We ran r²SCAN+D3(BJ)-ATM on As at the Te position (As_Te) in chalcopyrite silver aluminum telluride (1 out of 16) and found that its M_tot per cell is 0.966 Bohr magnetons and its highest spin moment of any atom is 0.221 Bohr magnetons.
We ran r²SCAN+rVV10 on Fe at the Cu position (Fe_Cu) in hexagonal delafossite CuScO2 (1 out of 8) and found that its M_tot per cell is 3 Bohr magnetons and its highest spin moment of any atom is 2.796 Bohr magnetons.